DFT results

- stishovite (silica) (space group P42/mnm, no. 136), (001) surface plane, 6.7 Å slab: RPBE CBM depth below vacuum 4.44 eV [lab value: SiO2 (amorphous): electron affinity 0.9 eV (298 K)]
- rhombohedral Zr4C3N (space group R-3m, no. 166), neutral carbon vacancy (VC) (site 2 of 2), 32-atom cell, chemical potentials of the pure elements: PBEsol (remark: doubtful: it includes the strain energy of another functional's geometry) formation enthalpy 1.51 eV
- monoclinic ordered NiGe0.5Si0.5 (space group P21/m, no. 11): r2SCAN (remark: doubtful: it includes the strain energy of another functional's geometry) heat of formation -0.36 eV per atom
- tetragonal ordered Zr0.25Hf0.75O2 (space group P-4m2, no. 115), germanium replacing hafnium (GeHf) (site 1 of 2), sublattice concentration 1/6: PBE length of lattice vector a 3.971 Å, lattice parameter c 10.53 Å, average bond length at the dopant site (6 nearest neighbors) 1.959 Å, lattice volume change on a per-atom basis -2.888 %
- trigonal Pt3Zr2S3Se7 (space group P3m1, no. 156), neutral platinum vacancy (VPt) (site 1 of 3), 45-atom cell, chemical potentials of the pure elements: PBE+D3(BJ) formation enthalpy 3.66 eV
- rhombohedral ordered Hf0.5Zr0.5NCl (space group R3m, no. 160), neutral zirconium self-interstitial (Zr_i), periodic cell with 24 atoms: LDA net spin magnetisation per cell 1.944 μ_B, largest local spin magnetic moment μ_spin 1.216 μ_B
- monoclinic PtSnSSe3 (space group Pm, no. 6), nanosheet, 1-layer-thick film: vdW-DF-cx cleavage energy 0.43 J/m2
- trigonal VSeTe (space group P-3m1, no. 164), nanosheet, 2-layer stack: PBE+D3(BJ) work function φ 4.78 eV
- tetragonal Zr2CN (space group P4/mmm, no. 123), hafnium replacing zirconium (HfZr) (next to 5 C and 1 N), 8.33% Hf-doped: r2SCAN near-Fermi-level density of states (DOS, window half-width ≈ 0.4 eV) 0.235 states/eV per atom
- 2H-gallium antimonide: PBE length of lattice vector a 4.378 Å, lattice parameter c 7.214 Å, volumetric mass density 5.311 g/cm³, average nearest-neighbor distance ⟨dNN⟩ 2.686 Å, min. internuclear distance 2.686 Å [lab value: GaSb (F-43m): density 5.62 g/cm³ (298 K)]
- L10 FeNi (110), 7.0 Å slab: RPBE work function φ 4.45 eV
- orthorhombic NbTiSi4 (110) (space group F222, no. 22), 6.2 Å slab: PBEsol surface energy σ 2.69 J/m2
- ordered Hg0.5Cd0.5Se, (11-20)-oriented slab, ~9 Å thick: PBE length of lattice vector a 7.202 Å, b-axis length 7.643 Å, average nearest-neighbor distance ⟨dNN⟩ 2.632 Å, geometric thickness (center to center of the outermost atoms) 7.012 Å
- monoclinic ordered Ga0.5Al0.5Sb (010) (space group Cm, no. 8), 8.2 Å slab: WC near-Fermi-level density of states (DOS, window half-width ≈ 0.2 eV) 0.324 states/eV per atom
- SnSi4CGe4 (space group Cm), neutral Ge vacancy (site 4 of 4), 30-atom cell: PBEsol near-Fermi-level density of states (DOS, window half-width ≈ 0.4 eV) 0.267 states/eV per atom
- monoclinic ordered Ge0.5Si0.5O2 (001) (space group P21/c, no. 14), 9.4 Å slab: SevenNet-0+D3(BJ) (machine-learned potential) surface energy σ 1.86 J/m2